DFT results

Ag solute at the Σ5(001) twist GB in bcc Mo, 1.01 solute atoms per nm²
functional: RPBE
remark: the same calculation in r2SCAN missed its lab check
segregation energy from its most stable site in bulk Mo (negative if bound) (most stable site): -0.87 eV